When AgLa<sub>2</sub>Sn in #225 is calculated with r2SCAN, the heat of formation is -0.61 eV per atom.
When Ag<sub>4</sub>Ga<sub>4</sub>Y<sub>3</sub> in #71 is calculated with r2SCAN, the heat of formation is -0.48 eV per atom.
We ran r²SCAN+U+rVV10 on Cl<sub>7</sub>Cr<sub>2</sub>Cs<sub>2</sub>Rb in #139 and found that its heat of formation is -1.85 eV per atom.
We ran r2SCAN on Cu2NiS3 in Cc and found that its heat of formation is -0.34 eV per atom.
We ran r2SCAN on TlPaF6 in R-3m and found that its heat of formation is -3.53 eV per atom.
We ran r2SCAN on Cu<sub>6</sub>Sn<sub>5</sub>Yb<sub>3</sub> in #71 and found that its heat of formation is -0.37 eV per atom.
When AtCuO<sub>6</sub>Sr in #149 is calculated with r²SCAN+U, the heat of formation is -1.08 eV per atom.
When HfZr<sub>8</sub> in #139 is calculated with r2SCAN, the heat of formation is 0.07 eV per atom.